Calculated properties

According to MS-B86bl, the (110) facet of cubic GaCuZr (F4̄3m) (d_slab = 12.5 Å) (remark: doubtful: it includes the strain energy of another functional's geometry) has a surface energy of 1.97 J/m2.

According to DFT-r2SCAN, CdIn2GeN4 (I-42m) has a hole mass (harmonic mean over directions) of 0.161 m_e, a shear modulus (Hill average) of 63.78 GPa, a Young's modulus (Hill average) of 167.7 GPa, an elastic constant C11 of 211.4 GPa, an elastic constant C12 of 121.7 GPa and an elastic constant C13 of 128.5 GPa.

According to DFT-r2SCAN, tetragonal YBa₂O₃F (P4/nmm) has an energy of formation of -3.48 eV/atom.

At the PET-OMAD-S (machine-learned potential) level, BaPd2InAl (P4/nmm) shows a shear modulus (Hill average) of 17.97 GPa, a Young's modulus (Hill average) of 49.80 GPa, an elastic constant C11 of 101.0 GPa, an elastic constant C12 of 49.60 GPa, an elastic constant C13 of 64.16 GPa and an elastic constant C33 of 97.81 GPa.

According to PBEsol+DMFT, the (11-20) surface of In2CoNiSb2 (R3m) (4.3 Å film) has a largest lasting moment of a d shell in the paramagnet of 0.448 μB, a largest instantaneous moment of a d shell of 1.440 μB and a mass enhancement of the quasiparticles of 1.453.

According to DFT-PBEsol, a neutral I monovacancy (VI) (site 1 of 2) in a sheet of TaOI₂ (32-atom supercell) (remark: doubtful) has a work function of 3.84 eV.

At the DFT-PBEsol level, the (001) surface of Fe2Pd5 (C2/c) (3.5 Å film) shows a net moment of 1.18 μB/atom.

At the HSEsol level, a (10-10) film of TaPd3 (about 14 Å thick ({10-10} on the underlying hexagonal axes), with Au for the outermost Pd) shows a density of states within about 0.2 eV of the Fermi level of 0.444 states/eV per atom.

At the DFT-HSE06 level, a Sb-on-Ga substitution (SbGa) in 2H-gallium arsenide (1-in-18 replacement) (remark: doubtful: it includes the strain energy of another functional's geometry) shows a substitution energy of 2.81 eV.

According to DFT-PBEsol, a Ni-on-Al substitution (NiAl) in β-aluminum titanate (Cmcm) (x_Ni = 8.33%) has a net spin moment of the cell of 1 μB and a largest spin moment on one atom of 0.726 μB.

According to DFT-PBEsol, a neutral Cu monovacancy (v_Cu) (site 1 of 2) in orthorhombic VCu₃S₂Te₂ (Cmm2) (32-atom simulation cell, with respect to the elemental phases) has a defect formation energy of 0.96 eV.

According to DFT-PBEsol, Hf4Zr4CN (C2/m) has a longitudinal speed of sound in a polycrystal of 4.368 km/s, a transverse speed of sound in a polycrystal of 2.163 km/s and an elastic Debye temperature of 274.4 K.